film of NiSi2(110) [Fm-3m] on BaO(100) [Fm-3m] by r²SCAN+rVV10 (remark: this method failed a lab check: work of separation) -> work of separation 0.533 J/m²